First-principles data

cesium cadmium oxide (Cs2Cd2O3) (No. 14) / SCAN / heat of formation: -1.24 eV per atom
HfTiW4Au2 intermetallic (No. 51) / r²SCAN / shear modulus μ: 97 GPa / Young's modulus: 254 GPa
MgSeO4 (No. 63) / HSE06 / computed smallest direct gap: 5.45 eV
YCrTeO6 (No. 163) / r²SCAN / volumetric mass density: 5.49 g/cm3 / formation energy with respect to competing phases: -15 meV atom⁻¹ / cohesive energy per atom: 5.34 eV per atom
Cd5O2(PO4)2 (010) surface (No. 14) / r²SCAN+rVV10 / surface energy: 1.01 J/m2
NdCoSiF (No. 129), face: (0 0 1) / a learned potential, on slabs that it relaxed and DFT didn't / ⟨γ⟩_Wulff (MLIP-relaxed slabs, not DFT-relaxed): 1.45 J/m2 / area fraction of the dominant facet family in the Wulff shape (MLIP-relaxed slabs, no DFT relaxation): 28 % / Wulff shape flatness (MLIP-relaxed slabs, no DFT relaxation): 1.42 / equilibrium crystal shape (ECS) elongation from MLFF-relaxed slabs without DFT relaxation: 1 / Wulff shape sphericity (MLIP-relaxed slabs, no DFT relaxation): 0.93 / Wulff area fraction of {001} from slabs relaxed with a machine-learned potential and not with DFT: 24 %
MgHg2Se2S (No. 36) / HSE06 / computed smallest direct gap: 1.28 eV / computed Eg^SOC: 1.21 eV
mercury zinc beryllium sulfide (HgZn2Be2S5) (No. 5), phosphorus-on-sulfur substitution / r²SCAN+rVV10, against HSE06's band edges / EC − ED: 2.65 eV / acceptor ionisation energy (EA − EV): 1.03 eV / deepest defect transition level, from the nearer of the VBM and CBM: 1.03 eV / photon energy at the acceptor emission maximum: 2.05 eV / classical carrier capture barrier ΔEb: 3.66 eV
magnesium tantalum carbide (Mg2Ta5C6) (No. 166) / r²SCAN / shear modulus μ: 104 GPa / Young's modulus: 264 GPa
half-Heusler HfPtGe (331) surface (No. 216) / r²SCAN (remark: may be polar) / surface energy: 2.14 J/m2
NaNi2Al2Ge2SbO12 (P-1) / r²SCAN+U / heat of formation: -2.13 eV per atom
samarium protactinium oxide (SmPaO4) (No. 227) / r²SCAN (remark: 4f moments left out) / magnetic moment per atom: 0.00 μ_B/atom
ordered MgSe0.5S0.5 (11-24) surface (No. 187) / r²SCAN+rVV10 / surface energy: 0.80 J/m2
La2Co5Ga2 intermetallic (No. 166) / r²SCAN / heat of formation: -0.14 eV per atom
Rb4AsBr3 (P21), (100) surface / r²SCAN+rVV10 / surface energy: 0.15 J/m2
Ti4Pt2C3 (P-3m1) / r²SCAN / volumetric mass density: 9.41 g/cm3 / formation energy with respect to competing phases: 71 meV atom⁻¹ / cohesive energy per atom: 6.78 eV per atom / DOS at EF: 0.32 per eV per atom
europium cobalt boride (EuCo2B2) (No. 139) / r²SCAN / atomic volume: 12.8 Å³/atom
nickel zirconium nitride (NiZr2N3) (No. 11) / r²SCAN (remark: the magnetic order is undecided) / site magnetic moment (max.): 0.93 Bohr magnetons / magnetisation μ0M: 0.15 T / energy advantage of parallel spin alignment over the best alternative arrangement: 1 meV per magnetic atom
calcium platinum molybdenum oxide (CaPtMoO6) (No. 149) / r²SCAN+rVV10 / heat of formation: -1.93 eV per atom
Sc4As3Se (P-6m2) / PBEsol / compression modulus: 91 GPa
lithium gallium fluoride (Li3GaF6) (No. 206) / r²SCAN+rVV10 / compression modulus: 65 GPa
zeta-Nb2O5 / r²SCAN / computed electronic band gap: 3.04 eV; vs measured: Nb2O5 (phase not stated): band gap 3.4 eV (n-type)
calcium hafnium oxide (CaHf15O31) (No. 1) / r²SCAN / compression modulus: 201 GPa
CaBePF (No. 166), carriers: holes / HSE06 / mh* in the lightest direction (HSE06): 0.54 m_e / assured valence-band density of states effective mass at the HSE06 level: 1.67 m_e / Nv*K* for holes (HSE06): 3.0 / assured Nv*K* for holes (HSE06): 3.0 / smallest HSE06 direct gap between the top two valence bands near the band edge: 0.04 eV